DFT results

r2SCAN gives ZnAgYCa (space group P4mm) a reflectance (450 nm) of 39 %, a reflectance (550 nm) of 47 %, a reflectance (633 nm) of 55 % and a reflectance (650 nm) of 60 %.
r2SCAN gives YMgZn2 (space group Fm-3m) an electrons per atom (filled shells, Y 4d) of 3.2, a band centre from the Fermi level (filled shells, Y 4d) of -2.09 eV, an electrons per atom (filled shells, Zn 3d) of 10 and a band centre from the Fermi level (filled shells, Zn 3d) of -7.53 eV.
r2SCAN gives In₂Y (space group Imma) a mean Bader basin volume (Y) of 18.8 Å³ and a mean Bader basin volume (In) of 29.0 Å³.
r2SCAN predicts that Al₅Zn₂Hf₄ (space group P2/m) has a permittivity at 633 nm (ε1) of 1.5 and a permittivity at 633 nm (ε2) of 25.